Calculated properties

indium vanadate (InVO4) [I4_1/a] / DFT (PBEsol) (remark: doubtful: two programs disagree under PBEsol) / reflectance at 589 nm 22.23 % / extinction coefficient at 589 nm 0.044 / extinction coefficient at 193 nm 1.823
LaIr2AsSi [I4mm] / WC / reflectance at 589 nm 44.90 % / refractive index at 589 nm 3.049 / extinction coefficient at 589 nm 2.396 / refractive index at 193 nm 2.099 / extinction coefficient at 193 nm 2.213
Ta6AlGa [Amm2], 1 + 1 superlattice / r2SCAN meta-GGA / reflectance at 589 nm 55.77 % / refractive index at 589 nm 3.578 / refractive index at 193 nm 1.690
FeRuSi4 [P4/mmm], m/n superlattice, m = 1, n = 1 / DFT (PBEsol) / reflectance at 589 nm 43.59 % / refractive index at 589 nm 3.906 / extinction coefficient at 589 nm 1.905 / refractive index at 193 nm 2.400 / extinction coefficient at 193 nm 2.975
Sr4Ag4AsPBi2 [P3m1], m/n superlattice, m = 2, n = 2 / DFT (PBEsol) / reflectance at 589 nm 55.25 % / refractive index at 589 nm 5.092 / extinction coefficient at 589 nm 2.899 / refractive index at 193 nm 1.275 / extinction coefficient at 193 nm 1.871
NiSnN2 [I-42d] / DFT (PBEsol) / reflectance at 589 nm 50.25 % / refractive index at 589 nm 1.906 / extinction coefficient at 589 nm 2.623 / refractive index at 193 nm 1.520 / extinction coefficient at 193 nm 1.366
Fe2CoGa [F-43m] / MS-PBEl / reflectance at 589 nm 61.43 % / refractive index at 589 nm 3.008 / extinction coefficient at 589 nm 3.890 / refractive index at 193 nm 1.717 / extinction coefficient at 193 nm 1.589
Hg3ZnSe2Te2 [P3m1] / WC / reflectance at 589 nm 33.59 % / refractive index at 589 nm 3.520 / extinction coefficient at 589 nm 0.878 / refractive index at 193 nm 1.609 / extinction coefficient at 193 nm 2.100
Ta2Pd [I4/mcm] / WC / reflectance at 589 nm 59.80 % / refractive index at 589 nm 3.165 / extinction coefficient at 589 nm 3.761 / refractive index at 193 nm 1.747 / extinction coefficient at 193 nm 2.186
AgCu2InBi2 [P-4m2] / SCAN / reflectance at 589 nm 71.77 % / refractive index at 589 nm 2.114 / extinction coefficient at 589 nm 4.500 / refractive index at 193 nm 0.858 / extinction coefficient at 193 nm 1.877
TaNbGa [I4mm] / DFT (PBEsol) / reflectance at 589 nm 49.90 % / refractive index at 589 nm 3.369 / refractive index at 193 nm 1.717 / extinction coefficient at 193 nm 2.810
Mo2RhNi [Pmmn] / OFR2 / reflectance at 589 nm 62.49 % / refractive index at 589 nm 4.465 / extinction coefficient at 589 nm 4.213 / refractive index at 193 nm 0.943 / extinction coefficient at 193 nm 2.721